| Crystal | Case | Functional | Remark | Integrated IR absorption intensity per cell, polarised along the surface normal [km/mol] |
|---|---|---|---|---|
| H–Si(100)(2×1) with one Si–H bond per dimer atom | band of the antisymmetric Al-C stretch of CH3 bonded to Al (one mode per cell) at the reacting site after the step Si-H* + AlMe3 → Si-AlMe2* + CH4, 1.2 nm² surface cell | PBEsol | not checked against measurements; the product may have lower forms | 0.6 |